formula  case  method  remark  log10 of the reactive sticking probability at 300 °C, assuming no blocking by the layer
the reaction Ru(cymene)(chd)* → Ru(cyclo[CH2CHCHCHCHCH])(cymene)* + H* on Ru(0001) precovered with 7.5 O per nm²  1.59 nm² cell, chd: 1,3-cyclohexadiene, cymene: p-cymene  harmonic transition-state theory on rev-vdW-DF2  this method missed its lab check on clean surfaces' barriers; any barrier to entering the layer is left out; may be too fast, as any rise to the separated fragments isn't counted  0.0